{"compound": "Mg2BeCd2Te5", "space_group": "Cm", "method": "HSE06@PBE", "theoretical widest gap near the Fermi level [eV]": 2.160, "theoretical gap between filled and empty levels [eV]": 2.160}
{"compound": "bcc Fe", "space_group": "Im-3m", "system": "(1 1 0) surface plane, 16.0-Å-thick slab", "method": "DFT-PBEsol", "net moment [μB/atom]": 2.31}
{"compound": "MgZnCd2O4", "space_group": "Cmc21", "method": "AM05", "remark": "doubtful: it includes the strain energy of another functional's geometry", "energy of mixing from MgZn3O4 and MgCd3O4 in the Cmc21 structure [meV/atom]": 4.898}
{"compound": "Ga2AlN3", "space_group": "P63mc", "system": "neutral N vacancy (VN) (next to 4 Ga), 48-atom supercell, referenced to the pure elements", "method": "DFT-PBEsol", "defect formation energy [eV]": 3.59}
{"compound": "Sc3AlN4", "space_group": "Pm-3m", "method": "r2SCAN+rVV10", "volume [Å³/atom]": 10.8}
{"compound": "Si3C", "space_group": "Pmn21", "method": "DFT-PBEsol", "density of states within about 0.2 eV of the Fermi level [states/eV per atom]": 0.147}
{"compound": "InGaNAs", "space_group": "P3m1", "system": "(11-20) surface plane, 3.7-Å-thick slab", "method": "DFT-PBE", "surface energy [J/m2]": -0.13}
{"compound": "AgP2BiSe6", "space_group": "P21", "method": "DFT (LDA)", "remark": "doubtful", "mean electron mass [m_e]": 0.70}
{"compound": "SnGeSeTe", "space_group": "R3m", "method": "DFT-PBEsol", "lattice constant a [Å]": 4.172, "lattice constant c [Å]": 21.28}
{"compound": "Li2CrO4", "space_group": "Cmcm", "system": "neutral Li self-interstitial (Li_i), periodic cell with 28 atoms", "method": "r2SCAN+rVV10", "net spin moment of the cell [μB]": 1, "largest spin moment on one atom [μB]": 0.392}
{"compound": "In4As3P", "space_group": "P-43m", "method": "DFT-PBE", "lattice constant a [Å]": 6.117}
{"compound": "Mo4Se7Te", "space_group": "Pm", "system": "neutral Mo vacancy (VMo) (site 2 of 4), 24-atom supercell, referenced to the pure elements", "method": "PET-OMAD-S (machine-learned potential)", "remark": "doubtful: it includes the strain energy of another functional's geometry", "defect formation energy [eV]": 4.32}
{"compound": "Pt3CuAl8", "space_group": "Cmmm", "system": "substitutional Ga on the Al site (GaAl) (next to 4 Pt), 1 in every 16 substituted", "method": "DFT-PBE", "remark": "doubtful: it includes the strain energy of another functional's geometry", "substitution energy [eV]": 0.47}
{"compound": "Sc2GaN3", "space_group": "Cmc21", "system": "(1 0 0) surface plane, 5.4-Å-thick slab", "method": "hybrid DFT (HSE06)", "theoretical smallest direct gap [eV]": 1.885}
{"compound": "PtSTe", "space_group": "P3m1", "system": "neutral Pt-on-S antisite defect (PtS), 27-atom supercell, referenced to the pure elements", "method": "optB88-vdW", "remark": "doubtful: it includes the strain energy of another functional's geometry", "defect formation energy [eV]": 0.67}
{"compound": "Ga4As3N", "space_group": "P-43m", "method": "PET-MAD-S 1.6 (machine-learned potential)", "volume [Å³/atom]": 19.4}